amorphous phase of GeO2, reaction Ge-O + CH3OH → Ge-OCH3 + H-O of one molecule with one Ge-O bond, representative scissile bond of 1.74 Å, attacked Ge center 4-fold coordinated by O, departing O 2-fold by Ge with a bond angle of 126° by r2SCAN+rVV10 (remark: a learned potential made the glass; other bonds change too) => zero-point correction to the energy of the molecule beside the bond before it reacts (relative to the free gas and the empty glass) 0.10 eV
borophosphosilicate glass (BPSG) with 3 B and 2 P atoms per 14 Si atoms (Si28B6P4O75 cell), reaction P-O + HCl → P-Cl + H-O of one molecule with one P-O bond, attack on P in one PO4 unit, breaking a representative 1.56 Å bond to the O that bridges 1 P and 1 Si at 138° by r2SCAN+rVV10 (remark: the glass is a bond-switching model) => zero-point correction to the energy of the molecule beside the bond before it reacts (relative to the free gas and the empty glass) 0.05 eV, zero-point correction to the reaction energy (from the free gas and the empty glass) 0.14 eV
amorphous phase of SrTiO3, reaction Ti-O + H2 → Ti-H + H-O of one molecule with one Ti-O bond, at one 1.8 Å bond picked as typical, with the attacked Ti bonded to 4 O, and the leaving O to 1 Ti and 4 Sr at angles of 83°, 86°, 106° and 120° to the bond by r2SCAN+rVV10 (remark: a learned potential made the glass) => zero-point correction to the energy of the molecule beside the bond before it reacts (relative to the free gas and the empty glass) 0.11 eV
amorphous phase of GeS2, reaction Ge-S + H2S → Ge-SH + H-S of one molecule with one Ge-S bond, one bond selected for low E_product, r = 2.42 Å, θ(Ge–S–Ge) = 89°, nearest neighbors of attacked Ge: 2 S, of leaving S: 2 Ge by r2SCAN+rVV10 (remark: a learned potential made the glass) => zero-point correction to the energy of the molecule beside the bond before it reacts (relative to the free gas and the empty glass) 0.12 eV
amorphous phase of GeSe2, reaction Se-Se + CH3OH → Se-OCH3 + H-Se of one molecule with one Se-Se bond, at one 2.36 Å bond picked for a low transition state, with the attacked Se bonded to 1 Ge and 1 Se, and the leaving Se to 1 Se and 1 Ge at an angle of 101° to the bond by r2SCAN+rVV10 (remark: a learned potential made the glass) => zero-point correction to the energy of the molecule beside the bond before it reacts (relative to the free gas and the empty glass) 0.04 eV, zero-point correction to the reaction energy (from the free gas and the empty glass) -0.06 eV
a-SiOₓ (x = 1.5, Si44O66 model), reaction Si-O + HCl → Si-Cl + H-O of one molecule with one Si-O bond, a 1.63 Å bond chosen as representative, in a 146° Si–O–Si bridge, with 3 O and 1 Si on the attacked Si and 2 Si on the leaving O by r2SCAN+rVV10 (remark: the glass is a bond-switching model) => zero-point correction to the energy of the molecule beside the bond before it reacts (relative to the free gas and the empty glass) 0.07 eV
amorphous phase of Nb2O5, reaction Nb-O + NH3 → Nb-NH2 + H-O of one molecule with one Nb-O bond, one bond selected for low E_product, r = 1.86 Å, θ(Nb–O–Nb) = 110°, nearest neighbors of attacked Nb: 5 O, of leaving O: 2 Nb by r2SCAN+rVV10 (remark: a learned potential made the glass; other bonds change too; counted from a lower form of the glass) => zero-point correction to the energy of the molecule beside the bond before it reacts (relative to the free gas and the empty glass) 0.14 eV
amorphous phase of HfAl2O5, reaction Hf-O + NH3 → Hf-NH2 + H-O of one molecule with one Hf-O bond, one bond selected for low E_product, r = 1.96 Å, θ(Hf–O–Hf) = 139°, nearest neighbors of attacked Hf: 6 O, of leaving O: 2 Hf by r2SCAN+rVV10 (remark: a learned potential made the glass; other bonds change too) => zero-point correction to the energy of the molecule beside the bond before it reacts (relative to the free gas and the empty glass) 0.17 eV, zero-point correction to the reaction energy (from the free gas and the empty glass) 0.13 eV